1. NaMg2AlSe4 [I-42m]: DFT-PBEsol (remark: without LO-TO splitting) highest phonon wavenumber at q = 0 (without LO–TO splitting) 360 1/cm
2. PdAu4Al [Amm2]: SevenNet-0 (machine-learned potential) (remark: doubtful: it relaxed to a cell whose proportions differ from the given one's by over 8%; without LO-TO splitting) highest phonon wavenumber at q = 0 (without LO–TO splitting) 159 1/cm
3. LiTl2TiCl6 [R-3]: DFT-PBEsol (remark: without LO-TO splitting) highest phonon wavenumber at q = 0 (without LO–TO splitting) 314 1/cm
4. NiBiTe [P3m1]: SevenNet-l3i5 (machine-learned potential) (remark: without LO-TO splitting) highest phonon wavenumber at q = 0 (without LO–TO splitting) 176 1/cm
5. CaLa4Te5 [I4/mmm]: PET-MAD-S 1.6 (machine-learned potential) (remark: without LO-TO splitting) highest phonon wavenumber at q = 0 (without LO–TO splitting) 170 1/cm
6. Nb3V4Sn2 [P-3m1]: PET-MAD-S 1.6 (machine-learned potential) (remark: without LO-TO splitting) highest phonon wavenumber at q = 0 (without LO–TO splitting) 266 1/cm
7. TiTaNb2C3 [R3m]: DFT-PBEsol (remark: without LO-TO splitting) highest phonon wavenumber at q = 0 (without LO–TO splitting) 679 1/cm
8. Sc2Ni2Si [C2/c]: DFT-PBEsol (remark: without LO-TO splitting) highest phonon wavenumber at q = 0 (without LO–TO splitting) 376 1/cm
9. SrAu2P [I-4m2]: DFT-r2SCAN (remark: without LO-TO splitting) highest phonon wavenumber at q = 0 (without LO–TO splitting) 313 1/cm
10. MgCd4O5 [I4/m]: MACE-MPA-0 (machine-learned potential) (remark: without LO-TO splitting) highest phonon wavenumber at q = 0 (without LO–TO splitting) 405 1/cm
11. Rb2LiCoCl6 [P-3m1]: PET-OMat-S (machine-learned potential) (remark: without LO-TO splitting) highest phonon wavenumber at q = 0 (without LO–TO splitting) 343 1/cm
12. LaFI2 [P63/mmc]: BLYP+D3(BJ) (remark: without LO-TO splitting) highest phonon wavenumber at q = 0 (without LO–TO splitting) 268 1/cm
13. Ir5Co [P-62m]: MACE-MPA-0 (machine-learned potential) (remark: not the ground state; without LO-TO splitting) highest phonon wavenumber at q = 0 (without LO–TO splitting) 201 1/cm
14. La3BiSe2 [P-3m1]: DFT-PBEsol (remark: without LO-TO splitting) highest phonon wavenumber at q = 0 (without LO–TO splitting) 174 1/cm
15. ScSiSe3 [R-3]: rVV10 (remark: without LO-TO splitting) highest phonon wavenumber at q = 0 (without LO–TO splitting) 538 1/cm
16. Hg3STe2 [I-4m2]: Stillinger-Weber (force field) (remark: without LO-TO splitting) highest phonon wavenumber at q = 0 (without LO–TO splitting) 327 1/cm
17. TiSiC2 [Pmc21]: DFT-PBEsol (remark: without LO-TO splitting) highest phonon wavenumber at q = 0 (without LO–TO splitting) 837 1/cm
18. Sc4PdCu2Ga [R-3m]: PET-OMat-S (machine-learned potential) (remark: without LO-TO splitting) highest phonon wavenumber at q = 0 (without LO–TO splitting) 230 1/cm
19. MgSc2Au2 [P4/mbm]: PET-OMat-S (machine-learned potential) (remark: without LO-TO splitting) highest phonon wavenumber at q = 0 (without LO–TO splitting) 252 1/cm
20. FePt3Cu2 [Cmmm]: DFT-PBEsol (remark: without LO-TO splitting) highest phonon wavenumber at q = 0 (without LO–TO splitting) 248 1/cm
21. LaFeCoB2 [I-4m2]: DFT-PBEsol (remark: without LO-TO splitting) highest phonon wavenumber at q = 0 (without LO–TO splitting) 634 1/cm
22. Nb3W4Mo [P4mm]: MACE-MPA-0 (machine-learned potential) (remark: without LO-TO splitting) highest phonon wavenumber at q = 0 (without LO–TO splitting) 260 1/cm
23. Mn2AlO6 [P-31m]: MACE-MPA-0 (machine-learned potential) (remark: without LO-TO splitting) highest phonon wavenumber at q = 0 (without LO–TO splitting) 638 1/cm
24. Y2ScZr3N6 [C2/m]: DFT-PBEsol (remark: without LO-TO splitting) highest phonon wavenumber at q = 0 (without LO–TO splitting) 569 1/cm